Simulation summary

OSiO adsorbed on Rh(211) | rev-vdW-DF2 (remark: this method missed its lab check) | formation energy referenced to gas-phase H2O, SiH4 and H2: -2.80 eV